First-principles data

| crystal | case | method | remark | lower limit of log10 of the uptake rate on H-terminated Si over that on SiO2 (150 °C) | lower limit of log10 of the uptake rate on H-terminated Si over that on SiO2 (250 °C) | upper limit of log10 of the uptake rate on H-terminated Si over that on SiO2 (150 °C) | upper limit of log10 of the uptake rate on H-terminated Si over that on SiO2 (250 °C) |
|---|---|---|---|---|---|---|---|
| (2×1)-reconstructed Si(100) with each dimer atom capped by a single H compared with amorphous SiO₂ bearing 4.1 OH/nm² | initial uptake of HfCl4 after the inhibitor (dimethylamino)trimethylsilane (100 Pa; a layer with a one-molecule gap in each cell wherever it stays), precursor at 10 Pa | transition-state theory on optB88-vdW//r²SCAN+rVV10 (no better than guessing on published processes) | r2SCAN+rVV10 missed its lab check on sticking probabilities; first steps on ideal surfaces, not a film's selectivity; one patch of a glass that a learned potential made; the limits are for a further step that takes 1 s or no time; the slab has a lower form; this approach missed its lab check on selectivity; uptake on SiO2 may be too high | -18.6 | -15.2 | -11.9 | -9.8 |